Computed values

Task: estimate the rev-vdW-DF2//r2SCAN+rVV10 result for the etch step *GaCl2 + *N + HF(g) + H2O(g) → *GaCl2-F + *N-H + H2O(g) (HF splitting its H-F bond over GaCl2 and N, with H2O as the proton's relay) on GaN(0001), with three Cl for every four top Ga atoms (1.05 nm² cell) (remark: not checked against measurements; other bonds change too; the polar slab has an unscreened field; the product isn't quite the equation's).
Answer: overall reaction energy, separated reactants to separated products 0.58 eV, reaction energy before product desorption, relative to the separated reactants -0.17 eV and E_des(product) 0.75 eV

Q: What does rev-vdW-DF2 give for the bond scission of adsorbed SiH3 that gives SiH2* and H* on ruthenium (10-11) (remark: not checked against measurements)?
A: The ΔE of reaction with adsorbates at infinite separation is -0.28 eV.

Task: estimate the optB88-vdW//rev-vdW-DF2 result for the surface reaction BOC(CH3)(CHC(CH3)(O))(ads) → acac(ads) + B(ads) on Co(0001) (acac: acetylacetonate) (remark: not checked against measurements).
Answer: ΔE of reaction with adsorbates at infinite separation 0.77 eV

Task: estimate the optB88-vdW//rev-vdW-DF2 result for the bond scission of adsorbed CH2C(O)CHC(CH2)O that gives CH2CCHC(CH2)O* and O* on molybdenum (111) (remark: not checked against measurements).
Answer: ΔE of reaction with adsorbates at infinite separation -0.89 eV

Task: estimate the ωB97M-V//r2SCAN+rVV10 result for the reaction SiCl4 → SiCl3* + Cl* on amorphous Al2O3 surface with an OH density of 7.2 nm⁻² (surface cell area 1.11 nm²) (remark: not checked against measurements; a product has no bond to the surface, and might desorb; one patch of a glass that a learned potential made; other bonds change too; the slab has a lower form).
Answer: E(adsorbed products) − E(separated reactants), with the surface annealed -1.26 eV

Q: What does optB88-vdW//rev-vdW-DF2 give for the surface reaction Al(CH3)F2* → Al(CH3)F* + F* on the Al-terminated γ-TiAl(110) surface (remark: this method puts whole depositions too far uphill)?
A: The ΔE of reaction with adsorbates at infinite separation is 0.45 eV.

Task: estimate the rev-vdW-DF2 result for I transfer from adsorbed SiIN(C(CH3)(NCH(CH3)2))(CH(CH3)2) to the Co/Si-terminated CoSi(100) surface (forming SiN(C(CH3)(NCH(CH3)2))(CH(CH3)2)* and I*) (remark: not checked against measurements).
Answer: ΔE of reaction with adsorbates at infinite separation 0.13 eV

Q: What does RPBE//rev-vdW-DF2 give for the reaction cyclo[CH2CHCHCHCHCH]* → C6H6* + H* on Mo/N-terminated β-Mo2N(001) (remark: not checked against measurements)?
A: The ΔE of reaction with adsorbates at infinite separation is -0.62 eV.

Q: What does RPBE//rev-vdW-DF2 give for the reaction cyclo[C(CH2CH3)(SiCl3)CHCHCHCH]* → cyclo[C(CH2CH3)(SiCl2)CHCHCHCH]* + Cl* on Ni/Si-terminated NiSi(111) (remark: not checked against measurements)?
A: The ΔE of reaction with adsorbates at infinite separation is -1.24 eV.

Q: What does rev-vdW-DF2 give for the reaction CH3* → CH2* + H* on Al-terminated RuAl(100) precovered with 5.6 CH3 per nm² (supercell area of 1.07 nm²) (remark: not checked against measurements; the layer rearranges into a higher form than its reference, and a lower one may exist)?
A: The ΔE of reaction with adsorbates at infinite separation is 0.68 eV.

Task: estimate the RPBE//rev-vdW-DF2 result for CH3NH* → CH3* + NH* on hex. MoSi2(10-11) (Si-term.) (remark: not checked against measurements).
Answer: ΔE of reaction with adsorbates at infinite separation -0.37 eV

Q: What does optB88-vdW//r2SCAN+rVV10 give for the reaction N-H* + Hf(NEtMe)4 → N-Hf(NEtMe)3* + HNEtMe (Hf(NEtMe)4 = tetrakis(ethylmethylamido)hafnium) on amorphous Si2N2O surface model with NH2, OH and NH groups at respective areal densities of 1.7, 3.4 and 3.4 nm⁻² (surface cell area 1.18 nm²) (remark: not checked against measurements; its edge-sharing tetrahedra may be unusually reactive; one patch of a glass that a learned potential made; the slab has a lower form)?
A: The overall reaction energy, separated reactants to separated products is -1.14 eV and the reaction energy including product desorption, relative to the separated reactants, with the surface annealed is -1.35 eV.

Q: What does r2SCAN+rVV10//rev-vdW-DF2 give for PtCl2(CO)2* + H* → PtCl(CO)2* + HCl* on the Si-terminated PtSi(011) surface (b < a < c) (remark: this method puts whole depositions too far uphill; a pose with a barely broken bond is lower; a bond is so stretched that an adsorbate may be little more than its pieces)?
A: The ΔE of reaction with adsorbates at infinite separation is 0.81 eV.

Q: What does r2SCAN+rVV10//rev-vdW-DF2 give for the reaction NH* + O* → OH* + N* on Si-terminated CoSi2(111) (remark: not checked against measurements; the surface itself rearranges)?
A: The ΔE of reaction with adsorbates at infinite separation is 0.15 eV.

Task: estimate the HSE06-D3(BJ)//r2SCAN+rVV10 result for the etch step (*N)2SiF2 + HCl(g) → (*N)SiClF2 + *NH (HCl breaking the Si-N back bond; once the site has reacted with 1 HF) on amorphous Si3N4 with 4.3 F and 4.3 NH per nm² (at the Si that starts bonded to F at 1.58, F at 1.58, N at 1.72 and N at 1.74 Å, whose 1.72 Å bond breaks, 1.16 nm² cell) (remark: not checked against measurements; its edge-sharing tetrahedra may be unusually reactive; one patch of a glass that a learned potential made; one site of one small amorphous model; the surface is metastable, as it has a lower form).
Answer: ΔE_rxn from isolated reactants to product -0.27 eV

Q: What does rev-vdW-DF2 give for the reaction (MeCp)* → cyclo[C(CH2)CHCHCHCH]* + H* on Rh(111) (remark: not checked against measurements)?
A: The ΔE of reaction with adsorbates at infinite separation is -0.42 eV.

Task: estimate the r2SCAN+rVV10//rev-vdW-DF2 result for the reaction H2* + Cl* → HCl* + H* on Ir(111) (remark: not checked against measurements).
Answer: ΔE of reaction with adsorbates at infinite separation 0.17 eV

Task: estimate the optB88-vdW//rev-vdW-DF2 result for the reaction Ti(CH3NCH2)(N(CH3)2)3* → Ti(N(CH3)2)3* + CH3NCH2* on Si-terminated C54-TiSi2(111) (remark: this method puts whole depositions too far uphill).
Answer: ΔE of reaction with adsorbates at infinite separation -0.44 eV

Task: estimate the ωB97M-V//r2SCAN+rVV10 result for the reaction C2H3O2* + H* → AcOH at a full inhibitor layer of acetic acid (bound by AcOH + OH* → C2H3O2* + H2O; 3.4 per nm²) on amorphous WO3 with 4.1 × 10¹⁴ OH/cm² (model of W native oxide) (surface cell area 1.46 nm²) (remark: r2SCAN+rVV10 missed its lab check on layers' densities and losses; one patch of a glass that a learned potential made).
Answer: reaction energy ΔE, products in the adsorbed state 0.59 eV, E_rxn, separated final state 1.52 eV and energy of desorption of the volatile product 0.93 eV

Task: estimate the r2SCAN+rVV10 result for the reaction O-[C5H13O2Si]* + Hf(OtBu)4 → O-Hf(OtBu)3* + [C5H13O2Si]OtBu* (Hf(OtBu)4 = tetrakis(tert-butoxo)hafnium) at a full inhibitor layer of trimethoxy(propyl)silane (bound by Si(nPr)(OMe)3 + H* → SiC5H13O2* + CH4O; 2.5 per nm²), less one molecule per cell, on amorphous HfO2 with 6.7 OH per nm² (1.19 nm² cell) (remark: not checked against measurements; one patch of a glass that a learned potential made).
Answer: reaction energy before product desorption, relative to the separated reactants 0.33 eV

Q: What does r2SCAN+rVV10//rev-vdW-DF2 give for the reaction PF2(a) → PF(a) + F(a) on IrSi(011), Si termination, b < a < c axis convention (remark: not checked against measurements)?
A: The ΔE of reaction with adsorbates at infinite separation is -0.95 eV.

Task: estimate the RPBE//rev-vdW-DF2 result for the reaction Cu(P(CH3)3)(Cp)* + H* → Cu(P(CH3)3)* + CpH* on Al-terminated θ-CuAl2(001) (remark: this method puts whole depositions too far uphill).
Answer: ΔE of reaction with adsorbates at infinite separation -1.36 eV

Q: What does RPBE//rev-vdW-DF2 give for the reaction CHNH2* → CHNH* + H* on Si-terminated ZrSi2(021) (axes c < a < b) (remark: not checked against measurements)?
A: The ΔE of reaction with adsorbates at infinite separation is -0.29 eV.

Task: estimate the rev-vdW-DF2 result for the elementary step Ni(CH3CH(CH3)NC(CH2)NCH(CH3)CH3)_ad → Ni_ad + CH3CH(CH3)NC(CH2)NCH(CH3)CH3_ad on silicon-terminated NiSi2(111) (remark: this method puts whole depositions too far uphill).
Answer: ΔE of reaction with adsorbates at infinite separation -0.23 eV

Task: estimate the RPBE//rev-vdW-DF2 result for dissociation of adsorbed SiH2F2 into SiHF2* and H* on Si-terminated TaSi2(10-12) (remark: not checked against measurements).
Answer: ΔE of reaction with adsorbates at infinite separation -0.18 eV

Task: estimate the optB88-vdW//rev-vdW-DF2 result for dissociation of adsorbed CHOH into HCO* and H* on Si-terminated NbSi2(10-12) (remark: not checked against measurements; the surface itself rearranges).
Answer: ΔE of reaction with adsorbates at infinite separation -0.71 eV

Task: estimate the r2SCAN+rVV10 result for the etch step (*Si)2(*SiH)SiF + HF(g) → (*Si)2SiF2 + *SiH2 (HF breaking the Si-Si dimer bond; doped with As; As in place of a subsurface Si, two bonds from the site) on (100) silicon with a 2×1 dimer reconstruction and every dimer atom singly H-terminated (cell area 1.18 nm²) (remark: not checked against measurements; a state is metallic, and so sensitive to the k-mesh; for very heavy doping, and the dopant's effect is uncertain by about 0.1 eV).
Answer: ΔE_rxn from isolated reactants to product -1.45 eV

Q: What does rev-vdW-DF2//r2SCAN+rVV10 give for the reaction Cl* + H* → HCl(g) (recombinative desorption) at neighbouring atoms of two dimers in one row (Si-Cl and Ge-H) on otherwise clean Si0.5Ge0.5(001)-2×1, strained to the lattice of Si (−2.0%) (2.36 nm² cell) (remark: not checked against measurements; one random arrangement of the alloy)?
A: The E_rxn to fully separated products is 1.85 eV, the reaction energy with products still adsorbed is 1.48 eV and the energy required to desorb the gaseous product is 0.37 eV.

Q: What does optB88-vdW//rev-vdW-DF2 give for the elementary step AlH(CH3)2F* → AlH(CH3)2* + F* at the Al/Ir-terminated (110) surface of IrAl (remark: this method puts whole depositions too far uphill; a bond is so stretched that an adsorbate may be little more than its pieces)?
A: The ΔE of reaction with adsorbates at infinite separation is 0.86 eV.

Q: What does RPBE//r2SCAN+rVV10 give for the reaction SiMe3(NMe2) → SiMe3* + NMe2* (SiMe3(NMe2) = (dimethylamino)trimethylsilane) on clean TiC(100) surface (surface cell area 1.21 nm²) (remark: not checked against measurements)?
A: The E(adsorbed products) − E(separated reactants), with the surface annealed is 1.13 eV.

Task: estimate the r2SCAN+rVV10 result for the reaction Sn (adatom) + In (top layer) → Sn (top layer) + In (adatom) (an adatom's exchange into the top layer) on bare InAs(110) surface (1.57 nm² supercell) (remark: not checked against measurements).
Answer: reaction energy ΔE -0.43 eV

Task: estimate the RPBE//rev-vdW-DF2 result for the reaction CH2C* → CHC* + H* on Si-terminated TiSi(210) (axes b < c < a) (remark: not checked against measurements).
Answer: ΔE of reaction with adsorbates at infinite separation 0.53 eV